Simulation summary

monoclinic Mn<sub>16</sub>SiGe (space group C2/m, #12) by PBEsol -> longitudinal speed of sound in a polycrystal 7.053 km/s, transverse speed of sound in a polycrystal 3.545 km/s, elastic Debye temperature 538.8 K
cubic Cd<sub>6</sub>SnO<sub>8</sub> (space group Fm-3m, #225) by SevenNet-l3i5 (machine-learned potential) -> longitudinal speed of sound in a polycrystal 4.818 km/s, transverse speed of sound in a polycrystal 2.369 km/s, elastic Debye temperature 325.9 K
monoclinic In<sub>4</sub>Al<sub>2</sub>B<sub>2</sub>SbAs<sub>7</sub> (space group Cm, #8) by MACE-MPA-0 (machine-learned potential) -> longitudinal speed of sound in a polycrystal 4.410 km/s, transverse speed of sound in a polycrystal 2.218 km/s, elastic Debye temperature 254.7 K
Zn2SiGeP4 (space group I-4) by LDA -> longitudinal speed of sound in a polycrystal 6.560 km/s, transverse speed of sound in a polycrystal 3.813 km/s, elastic Debye temperature 474.2 K
orthorhombic Mn<sub>3</sub>Ir<sub>3</sub>Co<sub>3</sub>PbSi<sub>2</sub> (space group Imm2, #44) by PBEsol -> longitudinal speed of sound in a polycrystal 4.990 km/s, transverse speed of sound in a polycrystal 2.402 km/s, elastic Debye temperature 342.9 K
Ba2SrCaSeS3 (space group Pm) by PBEsol -> longitudinal speed of sound in a polycrystal 4.579 km/s, transverse speed of sound in a polycrystal 2.632 km/s, elastic Debye temperature 284.1 K
orthorhombic MnIrCoPb (space group Imm2, #44) by PBEsol -> longitudinal speed of sound in a polycrystal 4.192 km/s, transverse speed of sound in a polycrystal 1.844 km/s, elastic Debye temperature 251.5 K
ZrNbFe2P2 (space group Pmn21) by PBEsol -> longitudinal speed of sound in a polycrystal 7.513 km/s, transverse speed of sound in a polycrystal 4.298 km/s, elastic Debye temperature 605.2 K
monoclinic Hg<sub>2</sub>Al<sub>3</sub>GaSe<sub>4</sub> (space group Cm, #8) by r2SCAN -> longitudinal speed of sound in a polycrystal 2.555 km/s, transverse speed of sound in a polycrystal 1.423 km/s, elastic Debye temperature 155.5 K
monoclinic Si<sub>4</sub>CSn<sub>2</sub>Ge (space group Cm, #8) by PBEsol -> longitudinal speed of sound in a polycrystal 5.169 km/s, transverse speed of sound in a polycrystal 2.721 km/s, elastic Debye temperature 331.3 K
monoclinic Nb<sub>2</sub>WSi<sub>3</sub>Ge<sub>3</sub> (space group C2, #5) by PBEsol -> longitudinal speed of sound in a polycrystal 6.628 km/s, transverse speed of sound in a polycrystal 4.056 km/s, elastic Debye temperature 543.5 K
MgCuAgI4 (space group I-4) by PBEsol -> longitudinal speed of sound in a polycrystal 2.367 km/s, transverse speed of sound in a polycrystal 1.261 km/s, elastic Debye temperature 130.4 K
monoclinic Al<sub>3</sub>BAs<sub>3</sub>P (space group Cm, #8) by PET-MAD-S 1.6 (machine-learned potential) -> longitudinal speed of sound in a polycrystal 6.499 km/s, transverse speed of sound in a polycrystal 3.870 km/s, elastic Debye temperature 471.3 K
cubic TiRhP (space group F-43m, #216) by HSE06 -> longitudinal speed of sound in a polycrystal 6.654 km/s, transverse speed of sound in a polycrystal 3.274 km/s, elastic Debye temperature 440.0 K
monoclinic K<sub>4</sub>CuAgSb<sub>2</sub> (space group C2/m, #12) by PBEsol -> longitudinal speed of sound in a polycrystal 2.951 km/s, transverse speed of sound in a polycrystal 1.596 km/s, elastic Debye temperature 166.5 K
monoclinic RbLiH<sub>2</sub>Br<sub>2</sub>Cl<sub>2</sub> (space group C2, #5) by PBEsol -> longitudinal speed of sound in a polycrystal 2.701 km/s, transverse speed of sound in a polycrystal 1.458 km/s, elastic Debye temperature 166.7 K